We ran r2SCAN+rVV10 on CsScGeSe3 (space group P21/m) and found that its formation energy is -1.37 eV/atom.
We ran r2SCAN meta-GGA on Rh4Si5 (space group P21/m) and found that its N_4d(EF) of Rh in states/(eV·Rh atom) is 0.13 and its N_3p(EF) of Si in states/(eV·Si atom) is 0.097.
When Ca3Pt2Ga9 (space group Immm) is calculated with r2SCAN meta-GGA, the absorptive part of the interband relative permittivity at 3 eV is 14 and the absorptive part of the interband relative permittivity at 5 eV is 6.9.
When AcZnPuO6 (space group P312) is calculated with r2SCAN meta-GGA, the NV (300 K) is 2.3e+20 cm^-3, the VB1–VB2 splitting in the spin channel of the VBM is 0.28 eV and the separation of the valence-band edges of the two spin channels is 0.01 eV.
We ran r2SCAN meta-GGA on La5Ru2Sn (space group I4/mcm) and found that its volume-normalised absorption cross-section of a small spherical particle in water over 400–700 nm is 13 μm²/μm³ and its volume-normalised absorption cross-section of a small spherical particle in water over 700–1350 nm is 4.1 μm²/μm³.
We ran r2SCAN meta-GGA on MnPt12Al3 (space group P4/mmm) and found that its DOS at the Fermi level is 0.74 per eV per atom.
When RbCeGaS4 (space group P21/m) is calculated with r2SCAN+rVV10, the Ga–S nearest-neighbor distance is 2.23 Å, the Ce–S nearest-neighbor distance is 2.72 Å and the Rb–S nearest-neighbor distance is 3.21 Å.
We ran r2SCAN meta-GGA on LaCuSi2 (space group Cmcm) and found that its EFG Vzz (La) is -3.90 ×10²¹ V/m², its electric field gradient asymmetry η at the lanthanum nucleus is 0.50, its abs(CQ) for La is 19.4 MHz, its highest La NQR frequency is 4.05 MHz, its EFG Vzz (Cu) is 0.37 ×10²¹ V/m² and its electric field gradient asymmetry η at the copper nucleus is 0.62.